compound & symmetry & case & theory & remark & V/N [Å^3/atom] \\
\hline
Cr$_3$Rh$_{13}$ & Amm2 & at a pressure of 8 GPa & DFT-PBEsol & doubtful & 13 \\